Calculated properties

Task: estimate the ωB97M-V without VV10//ωB97X-D3(BJ) result for gaseous Sn(MeCp)2 (name: bis(methylcyclopentadienyl)tin).
Answer: μ 0.27 D

Q: What does rev-vdW-DF2 give for gaseous HgI2 (from the crystal with space group I41/amd, 8 formula units per primitive cell)?
A: The dipole moment μ is 0.00 D and the harmonic frequency of the softest vibrational mode is 49 cm^-1.

Task: estimate the ωB97X-D3(BJ) result for gaseous Pt(SiH2Cl)(CH3)2Cl(CO).
Answer: dipole moment μ 3.89 D

Task: estimate the rev-vdW-DF2 result for gaseous AlC6H20PSi2, the monomer of Al3(C6H18PSi2)3H6 (C6H18PSi2 has SMILES C[Si](C)(C)[P-][Si](C)(C)C) (from the crystal with space group P63).
Answer: dipole moment μ 1.61 D and harmonic frequency of the softest vibrational mode 32 cm^-1

Task: estimate the ωB97X-D3(BJ) result for gaseous Ru(PH2)Cp(CO)2.
Answer: dipole moment μ 3.89 D

Task: estimate the ωB97X-D3(BJ) result for gaseous Ta(N(CH3)2)4Cl.
Answer: dipole moment μ 3.77 D

Task: estimate the ωB97X-D3(BJ) result for gaseous Mo(CH3O)2Cp2.
Answer: dipole moment μ 3.49 D

Q: What does ωB97X-D3(BJ) give for gaseous MoCl2I3?
A: The dipole moment μ is 1.21 D.